DFT results

When tetragonal P42/nmc HfO2 co-doped with Al on 3.12% of cation sites and H on 1.56% of anion sites (0 GPa, Hf31AlO63H quasirandom supercell, single configuration) is calculated with r2SCAN+rVV10 (remark: not checked against measurements; the tetragonal cell is distorted, and is tetragonal only on average), the bulk modulus K (VRH) is 203 GPa and the Hill average of the shear modulus, μ_H is 70 GPa.